Computed values

InAs model cluster InCl$_2$(H$_2$O)-AsH$_2$ at the second intermediate of its indium–arsenic bond cleavage by HF in aqueous medium, 3 further explicit waters, etchant at 1 mol/L, a path on which the metal first binds the new group; at this point: with the bond whole and a new group other than water on the metal | B3LYP-D4/C-PCM | interatomic distance r(In-As) for the bond to the departing group 2.736 angstrom | interatomic distance between In and F in the new bond 2.103 angstrom | entering group–reaction centre–leaving group bond angle 164 degrees
the second intermediate in the aqueous cleavage of the In-As bond of InCl2(H2O)-AsH2 (a cluster model of InAs) by H3PO4, 3 further explicit waters, etchant at 1 mol/L, a path on which the metal first binds the new group; at this point: with the bond whole and a new group other than water on the metal | B3LYP-D4/C-PCM | interatomic distance r(In-As) for the bond to the departing group 2.731 angstrom
fourth transition state in the aqueous cleavage of the In-As bond of In(OH)2(H2O)-AsH2 (a cluster model of InAs) by HF2⁻, 3 further explicit waters, etchant at 1 mol/L, a path on which the metal first binds the new group; at this point: In-As breaks | B3LYP-D4/C-PCM | interatomic distance r(In-As) for the bond to the departing group 3.835 angstrom | magnitude of the imaginary wavenumber 36 cm-1
first transition state of In-As bond breaking in the aqueous etching of InAs by H$_3$PO$_4$ (modeled with the InCl$_2$(H$_2$O)-AsH$_2$ cluster), 3 further explicit waters, etchant at 1 mol/L, a path on which the metal first binds the new group; at this point: In-O forms | B3LYP-D4/C-PCM | interatomic distance r(In-As) for the bond to the departing group 2.593 angstrom | magnitude of the imaginary wavenumber 66 cm-1 | indium–oxygen separation along the forming bond 2.714 angstrom | angle of the bond being formed to the leaving-group bond 94 degrees